Calculated properties

According to SCAN+rVV10, Li2CaAsP (space group I4mm) (on the lattice of Li2BaAsP) has a DOS near EF (about ±0.2 eV) of 0.074 states/eV per atom.

According to PET-OMat-S (machine-learned potential), Ga2 Ti2 W1 (space group P4/mbm) has a minimum optical phonon frequency ω_min at the Γ point (imaginary modes negative) of 80.64 1/cm.

At the mBEEF level, Ga7AlTe2Se6 (space group P3m1) (remark: doubtful: it includes the strain energy of another functional's geometry) shows a formation enthalpy of -0.56 eV/atom.

According to PBEsol, Rh3B2 (space group Imma) has a volume per atom of 11.2 Å^3/atom.

At the PBEsol level, CdPb2SnTe3S (space group Pm) shows a calculated VBM–CBM gap of 0.00 eV.

According to HSE06, Al1 O4 Sb1 (space group Cmcm) has a calculated VBM–CBM gap of 3.25 eV.

At the LDA level, O1 S2 Se3 Sn4 Te2 (space group Pm) (under biaxial strain of +1.6% in the (001) plane) shows a DOS near EF (about ±0.4 eV) of 0.239 states/eV per atom.

According to TM, Sb2S3 (space group R-3c) (at 0.5 GPa) has a median ħω of optical transitions of 3.668 eV.

According to DD-RSH-CAM, BiOF (space group R-3m) (on the lattice of HoOF) has a calculated VBM–CBM gap of 4.75 eV. In experiments on unstrained BiOF (matlockite (PbFCl) type, P4/nmm), the band gap is 3.6 eV.

According to HSE06, O12 Tl6 W1 (space group R-3) (sheared by +2.25% between the [11-20] and [0001] axes) has a calculated Eg (direct) of 1.374 eV and a median ħω of optical transitions of 5.788 eV.

According to GFN1-xTB (tight binding), Si5CSn4 (space group R3m) (+1% biaxial strain in the (11-20) plane) has an energy difference ΔE with respect to the unstrained lattice of 0.825 meV atom⁻¹ and a mean in-plane stress σ∥ (positive = tensile) of 0.809 GPa.

At the r2SCAN level, Cr6WSi (space group Pm-3) shows a DOS near EF (about ±0.2 eV) of 0.886 states/eV per atom, a shear modulus (VRH average) of 113.3 GPa, a Young's modulus (Voigt–Reuss–Hill average) of 297.5 GPa, an elastic constant C11 of 479.3 GPa, an elastic constant C12 of 157.2 GPa and an elastic constant C44 of 89.26 GPa.

At the r2SCAN level, Al1 C1 O1 Y1 (space group R-3m) (uniaxial strain ∥ [11-20]: -2.4%) shows a calculated VBM–CBM gap of 0.64 eV.

According to r2SCAN, Fe1 Rh1 Zr2 (space group P4/mmm) has a volume per atom of 17.0 Å^3/atom.

At the HSE06 level, Ba3 Ca1 O10 Ti4 (space group I4/mmm) shows a formation enthalpy of -2.93 eV/atom.

At the r2SCAN level, Cu3 La3 Sb4 (space group I-43d) (pressurized to 6 GPa) shows a median ħω of optical transitions of 2.510 eV.

According to r2SCAN, Cr1 Ra1 S2 (space group P4/nmm) (under biaxial strain of +1.5% in the (001) plane) has a DOS near EF (about ±0.2 eV) of 0.202 states/eV per atom, a spin polarisation in the vicinity of the Fermi level of 100 %, a largest local spin magnetic moment μ_spin of 3.534 Bohr magnetons, a local orbital moment on the most magnetic species of -0.022 Bohr magnetons, an energy difference ΔE with respect to the unstrained lattice of 5.284 meV atom⁻¹ and a mean in-plane stress σ∥ (positive = tensile) of 2.115 GPa.

According to PET-OMat-S (machine-learned potential), Sc3Au5 (space group P4/mmm) has a volume per atom of 19.0 Å^3/atom.

According to r²SCAN-L, Pt1 Ru1 (space group Pm-3m) has a volume per atom of 15.1 Å^3/atom.

At the PBEsol level, Al2 In4 La3 (space group C2/m) shows an average first-shell bond length around the La site of 3.410 Å.

According to HSEsol, Co2 Fe3 Mn6 Ni1 (space group Cm) ((001) biaxial strain, ε∥ = +1.5%, ε⊥ = 0) has a DOS near EF (about ±0.4 eV) of 0.835 states/eV per atom.

According to r2SCAN, Au1 Eu1 Ge1 Zn2 (space group I4mm) (remark: without LO-TO splitting) has a highest optical phonon frequency at Γ of 204 1/cm.

According to r²SCAN+D3(BJ), C2H6Se6 (space group P21/c) has a formation enthalpy of 0.24 eV/atom.

At the r2SCAN level, Be4 Mg1 Te5 (space group I-4m2) shows a formation enthalpy of -0.55 eV/atom.

At the r2SCAN level, Nb1 P1 Se1 (space group P4/nmm) shows a formation enthalpy of -0.70 eV/atom.

According to LDA (VWN), Ag5 Sn1 (space group R32) has a DOS near EF (about ±0.2 eV) of 0.276 states/eV per atom.

At the MVS level, Ag2 Cr1 Pd9 (space group P4/mmm) (antiferromagnetic order between adjacent (100) planes) shows a calculated VBM–CBM gap of 0.00 eV.

At the HLE16 level, C20H16 (space group P-1) (pressurized to 3 GPa) shows a calculated VBM–CBM gap of 3.07 eV.

At the r2SCAN level, Ge1 Se3 Tl2 (space group P-1) ((001) biaxial strain, ε∥ = +1.5%, ε⊥ = 0) shows an average distance from each atom to its closest neighbor of 2.614 Å, a shortest center-to-vertex distance in the Ge coordination polyhedron of 2.320 Å and a maximum first-shell Ge–neighbour separation r_max of 2.420 Å.

According to AM05, N1 Ti1 W1 (space group P4/nmm) has a DOS near EF (about ±0.2 eV) of 0.636 states/eV per atom.

According to r2SCAN, Pd1 S2 Tl2 (space group Cmc21) (keeping the K2PdS2 lattice) (remark: doubtful: the gap is so narrow that the bands may be inverted) has a reciprocal of the direction-averaged inverse hole effective mass of 0.755 m0.

At the HSE06 level, triclinic CaGe2O5 (pressurized to 3 GPa) shows a calculated Eg (direct) of 4.876 eV.